Calculated properties

Q: What does r²SCAN give for Cl6SrTh [R-3, #148] (+0.75% [11-20]/[0001] shear strain)?
A: The energy relative to the unstrained cell is 0.064 meV/atom and the shear stress is 0.083 GPa.

Task: estimate the r²SCAN result for Al2GaP3 [P3m1, #156] ([0001] axis strained by -2.4%, remaining dimensions unchanged).
Answer: energy relative to the unstrained cell 7.120 meV/atom and uniaxial stress, positive in tension -4.571 GPa

Task: estimate the GGA-PBEsol result for CdN6 [C2, #5] (uniaxially strained by +1.2% along [100]).
Answer: energy relative to the unstrained cell 0.190 meV/atom and uniaxial stress, positive in tension 0.342 GPa

Q: What does PET-OMat-S (machine-learned potential) give for TaN [P-62m] (-1.6% biaxial strain in the (0001) plane)?
A: The energy relative to the unstrained cell is 12.24 meV/atom and the mean in-plane stress, positive in tension is -10.82 GPa.

Task: estimate the PET-OMat-S+D3(BJ) (machine-learned potential) result for α-Si3N4 [P31c] (+4.5% shear strain between [0001] and [11-20]).
Answer: energy relative to the unstrained cell 8.422 meV/atom and shear stress 5.840 GPa

Q: What does r²SCAN give for stannite CuInS4Zn2 [I-42m, #121] (uniaxially strained by +0.8% along [110])?
A: The energy relative to the unstrained cell is 0.343 meV/atom and the uniaxial stress, positive in tension is 0.673 GPa.

Q: What does GGA-PBEsol give for ZnO2 [Pa-3] (+0.5% biaxial strain in the (110) plane)?
A: The energy relative to the unstrained cell is 0.387 meV/atom and the mean in-plane stress, positive in tension is 1.287 GPa.

Task: estimate the r²SCAN result for Ba2O6PbZr [Fm-3m, #225] (uniaxially strained by -0.5% along [111]).
Answer: energy relative to the unstrained cell 0.235 meV/atom and uniaxial stress, positive in tension -0.992 GPa

Q: What does PBEsol+D3(BJ) give for Hg2STe [P-4m2, #115] (under biaxial strain of +2% in the (001) plane)?
A: The energy relative to the unstrained cell is 2.509 meV/atom and the mean in-plane stress, positive in tension is 0.713 GPa.

Task: estimate the BLYP result for AlN2Sc [Pmmn, #59] ([100] axis strained by +3%, remaining dimensions unchanged).
Answer: energy relative to the unstrained cell 12.72 meV/atom and uniaxial stress, positive in tension 13.01 GPa

Q: What does EAM (force field) give for Zr2Al [I4/mcm] (+4.5% uniaxial strain along [100])?
A: The energy relative to the unstrained cell is -0.286 meV/atom and the uniaxial stress, positive in tension is -0.385 GPa.

Task: estimate the r²SCAN result for cassiterite (O2Sn) (under biaxial strain of +3.6% in the (110) plane).
Answer: energy relative to the unstrained cell 48.11 meV/atom and mean in-plane stress, positive in tension 16.38 GPa

Task: estimate the r²SCAN result for Cl4Cs2Yb [I4/mmm, #139] ((001) in-plane biaxial strain of +1.5%, no out-of-plane cell relaxation).
Answer: energy relative to the unstrained cell 2.545 meV/atom and mean in-plane stress, positive in tension 0.727 GPa

Task: estimate the GGA-PBEsol result for CsRbV2N4 [F-43m] (+2% uniaxial strain along [110]).
Answer: energy relative to the unstrained cell 2.494 meV/atom and uniaxial stress, positive in tension 2.298 GPa

Task: estimate the GGA-PBEsol result for MoN2 [P63/mmc, #194] ([1-100] axis strained by +2.4%, remaining dimensions unchanged).
Answer: energy relative to the unstrained cell 8.256 meV/atom and uniaxial stress, positive in tension 12.35 GPa

Q: What does r2SCAN+rVV10 give for CHgN2 [P21/c, #14] (uniaxially strained by -2.4% along [001])?
A: The energy relative to the unstrained cell is 0.652 meV/atom and the uniaxial stress, positive in tension is -0.579 GPa.